DFT results

compound, case, functional, remark, mean harmonic wavenumber weighted by IR intensity [cm^-1]
amorphous SiO2 with 4.1 OH per nm², "band of the antisymmetric C-H stretch of CH3 bonded to O (the higher in wavenumber of 2 such; 3 modes per cell) at the reacting site after the step O-H* + O-Hf(OMe)3* → (O)2Hf(OMe)2* + MeOH (earlier: Hf(OMe)4 monomer binds at O-H and loses OMe as MeOH), 1.5 nm² cell", rev-vdW-DF2, "such values missed their lab check in r2SCAN+rVV10; one small patch, and a learned potential made the glass; the product may have lower forms", 2983